Calculated properties

crystal & symmetry & case & theory & remark & result \\
\hline
β-N4Si3 & - & Sb substitutional on Si, charge +1, defect conc. 1E20 cm-3, w/o free-carrier scattering & PBEsol (partly with r2SCAN force constants) + T-matrix and Boltzmann transport & the same calculation in r2SCAN missed its lab check on dopants that give free carriers; this method makes the pure crystal's conductivity far too high & mean phonon-defect scattering rate from the mass change alone (2 THz) 2.4 ns⁻¹; mean phonon-defect scattering rate from the mass change alone (3 THz) 22 ns⁻¹; mean phonon-defect scattering rate from the mass change alone (4 THz) 95 ns⁻¹; mean phonon-defect scattering rate from the mass change alone (6 THz) 160 ns⁻¹; mean phonon-defect scattering rate from the mass change alone (8 THz) 80 ns⁻¹; mean phonon-defect scattering rate from the mass change alone (12 THz) 62 ns⁻¹ \\
Cl at the grain boundary of a Σ3 (112)[1-10] symmetric tilt bicrystal of fcc Ir & - & on Ir sites, solute coverage 2.76 atoms/nm² & LAK + Landauer transport & the same calculation in r2SCAN missed its lab check on pure metals' clean boundaries; may not be converged & specific resistance added to the clean boundary's 0.141 fΩ m²; specific resistance 0.744 fΩ m²; mean electron reflection probability 59.4 %; Landauer conductance per area 0.7987 ×10¹⁵ S/m² \\
polar orthorhombic (Pca21) ZrO2 with Y on 3.12% of the cation sites and F on 1.56% of the anion sites & - & fully relaxed, one Zr31YO63F special quasirandom structure (SQS), single-domain, x_1 along the long axis and x_3 along P, with P referenced to fluorite & PBEsol & not checked against measurements & elastic constant C44 81 GPa; elastic constant C55 82 GPa; elastic constant C66 117 GPa \\
reaction Rh(EtCp)* + O* → Rh* + cyclo[C(CH2CH3)(O)CHCHCHCH]* on Rh(211) & - & - & rev-vdW-DF2 & this method puts whole depositions too far uphill & reaction energy (each species adsorbed separately) 1.08 eV \\
GaN & - & Fe substitutional on Ga, defect conc. 1E20/cm³, zero charge, 5 unpaired e⁻ & PBEsol (partly with r2SCAN force constants) + T-matrix and Boltzmann transport & the same calculation in r2SCAN missed its lab check; leaves out scattering by the defect's spin or reorientation & lattice thermal conductivity at 300 K (perpendicular to c) 200 W/(m K); lattice thermal conductivity at 300 K (along c) 198 W/(m K) \\
Al substituting for Co at the Σ9 (221)[1-10] symmetric tilt grain boundary in fluorite CoSi2 & - & one solute atom per 1.27 nm² & RPBE & not checked against measurements & segregation energy from a substitutional site in bulk CoSi2 (negative if bound) (most stable site) -0.74 eV \\
tetragonal (P42/nmc) ZrO2 with Si on 6.25% of the cation sites & - & clamped to the polar phase's (111) plane at +2% biaxial strain, in its own lowest orientation, one quasi-random Zr30Si2O64 cell & r2SCAN+rVV10 & the tetragonal cell is distorted, and is tetragonal only on average & mean Born effective charge of Si 3.80 e; mean Born effective charge of Zr 5.36 e; mean Born effective charge of O -2.63 e \\
the reaction Ru(Me-amd)2(CO)2(g) + SiH3N(CH3)2(g) → RuSi(s) + 2 CH3NCCH2(g) + CH3NCH2(g) + 2 HCN(g) + 2 CO(g) + 5 H2(g) & - & Me-amd: N,N'-dimethylacetamidinate & r2SCAN+rVV10//rev-vdW-DF2 & this method missed its lab check, putting depositions too far uphill & electronic reaction energy 9.91 eV; reaction free energy with each gas at 1 bar (200 °C) 1.90 eV; reaction free energy with each gas at 1 bar (300 °C) 0.51 eV; reaction free energy with each gas at 1 bar (400 °C) -0.89 eV \\
substitutional point defect As_N in an unsupported h-BN monolayer & - & - & r2SCAN+rVV10 & - & most stable charge with Fermi level in mid gap 0.00 e \\
aqueous cleavage of the Sn-O bond of Sn(OH)3-OSi(OH)3 (a cluster model of a silicate of Sn) by water & - & hydrolysis in pure water, 3 additional explicit water molecules & PBE0-D3(BJ)/SMD//B3LYP-D4 & this method missed its lab check; the change with temperature is unreliable; rough, as its top isn't a saddle; the metal has fewer neighbors than in many solids, so may react far more easily than its film; the metal may hold too few waters; ωB97M-V's barriers on metals are below measured ones; forms with a further bridge, which can be much lower, were left out & log10 of the Eyring rate per bond in s⁻¹ (80 °C, in pure water) 7.1; log10 of the Eyring rate per bond in s⁻¹ (160 °C, in pure water) 8.0 \\
the reaction CHCHCHC* → CHCHCC* + H* on Al-terminated Al3Ti(110) & - & - & harmonic transition-state theory on optB88-vdW//rev-vdW-DF2 & the same calculation in rev-vdW-DF2 missed its lab check on barriers & log10 of the forward rate constant in s⁻¹ (200 °C) 3.9; log10 of the forward rate constant in s⁻¹ (300 °C) 5.5; log10 of the forward rate constant in s⁻¹ (400 °C) 6.7; log10 of the backward rate constant in s⁻¹ (300 °C, per site at unit coverages) 10.1 \\
Ga2MgSc2 & P4/mbm, No. 127 & geometry optimized at the r²SCAN level & LAK & - & mean Fermi velocity 4.15 ×10⁵ m/s \\
Re(0001) with a terrace F coverage of 1.0 nm⁻² & - & etch step *ReF3 + *F → ReF4(g) (the Re is an adatom, and takes F from the terrace), in-plane supercell area: 1.05 nm2 & r2SCAN+rVV10 & - & Bader charge of the reacting F atom at the transition state -0.68 e \\
anatase TiO2 & I41/amd & vacancy of O next to a vacancy of Ti, charge -1, spin 1/2, about Cs symmetry, nucleus: O with 2 Ti at 1.98 Å, with the most spin & DD-PBE0 on HSE06 geometries & this charge is never the stable one & isotropic ¹⁷O hyperfine coupling a -39.1 MHz; axial ¹⁷O hyperfine coupling b (A∥ = a + 2b) -125 MHz; quadrupole coupling eQVzz/h of ¹⁷O -14.5 MHz; net spin on the atom (in its Voronoi cell) 0.861 electrons \\
amorphous In-Ga-O with In:Ga = 1:1 & - & In atom (bonded to 5 O; 3.25 Å from the defect) at an O vacancy holding one H (charge -1; as H on metal; the missing O was bonded to 3 In; nearest metals In at 1.7 Å, In at 1.9 Å, In at 2.4 Å, Ga at 3.4 Å and In at 3.4 Å) & LAK on r2SCAN geometries & such values missed their lab check, which had only other elements; a learned potential made the glass; metals trap two of the electrons, and in HSE06 such forms are almost never as stable as charge +1 & quadrupole coupling C_Q of ¹¹⁵In 159 MHz \\
1,3-dimethylimidazol-2-ylidene adsorbed on hydroxylated α-Al2O3(0001), with 15.3 bridging OH per nm² & - & intact molecule, surface coverage 0.73 nm^-2 & rev-vdW-DF2//r2SCAN+rVV10 & not checked against measurements & adsorption energy (negative if bound) -0.86 eV \\